Computed values

[r²SCAN] Ni₂Zr₂Si₃ (C2/m): weight gain in the first step of copper uptake = 12.4 %
[r²SCAN] InHf3N2 (P63/mmc): weight gain in the first step of copper uptake = 18.7 %